## R-3c Al2O3(01-12) on R-3 MgPdF6(01-12)
r2SCAN+rVV10 with HSE06 band edges results
band offset VBM(Al2O3) − VBM(MgPdF6): 1.21 eV
band offset CBM(Al2O3) − CBM(MgPdF6): 5.17 eV